First-principles data

Crystal; Space group; Theory; Remark; Energy of mixing ΔE_mix (reference states: LuScCu₂O₂Se₂ and LuScCu₂O₂S₂, both in space group P4mm) [meV atom⁻¹]
LuScCu2O2SeS; Imm2; r²SCAN; doubtful: the cell and its end members may not have kept one structure; 4.925
Lu₂Sc₂Cu₄O₄SeS₃; I4mm; optB88-vdW; doubtful: it includes the strain energy of another functional's geometry; 4.425